| Formula | Space group | Method | Calculated bandgap energy [eV] |
|---|---|---|---|
| Ag2HgGeSSe3 | Cm | HSE | 0.69 |